First-principles data

When the (EtCp)Ir(CHD)/CH₃OH thermal ALD process for Ir on Ir(111) (doses: 10 Pa for 2 s then 100 Pa for 10 s, with 5 s purges, chd: 1,3-cyclohexadiene) is calculated with a mean-field microkinetic model on r2SCAN+rVV10//rev-vdW-DF2 (worse than guessing on published processes) (remark: this model missed its lab check; the model has no sink for the precursor's carbon, so any that stays limits growth; no growth of Ir, with solid C favoured; that may be false, as this functional puts deposition too far uphill), the net Ir growth per cycle (100 °C) is 0.00 atoms/nm², the net Ir growth per cycle (200 °C) is 0.00 atoms/nm², the net Ir growth per cycle (300 °C) is 0.00 atoms/nm² and the net Ir growth per cycle (400 °C) is 0.00 atoms/nm².